Simulation summary

At the r2SCAN meta-GGA level, the H interstitial in tetragonal Al2WZn (space group No. 139) shows a binding energy of a single interstitial H atom of -0.76 eV, a partial atomic volume of a single added H atom of 2.8 Å^3 and a net cell magnetic moment change ΔM for one added H atom of 0.00 μB.
According to r2SCAN+rVV10, Cs2In2Sb3 (space group P21/c) has an atomic volume of 38.8 Å^3/atom.